Calculated properties

formula; space group; theory; result
Li2NiSn3O8; R-3m, no. 166; r²SCAN+U; "Neel temperature 11 K; mean field temperature 17 K; Curie Weiss temperature -21 K; magnon bandwidth 4.8 meV; fastest magnon speed 3.6 km/s; slowest magnon speed 1.5 km/s"
Ru4RhGa5; P4/mmm, no. 123; r²SCAN; "mean Bader charge (Ru) -0.58 e; mean Bader charge (Rh) -0.65 e; mean Bader charge (Ga) 0.59 e"
InSn2Se3; Immm; r²SCAN+rVV10; "mean Bader charge (In) 0.86 e; mean Bader charge (Sn) 0.92 e; mean Bader charge (Se) -0.90 e"
C13H8BrNOS; P21; r²SCAN+rVV10; "mean Bader charge (C) 0.02 e; mean Bader charge (H) 0.09 e; mean Bader charge (O) -1.32 e; mean Bader charge (N) -1.28 e; mean Bader charge (S) 1.77 e; mean Bader charge (Br) -0.08 e"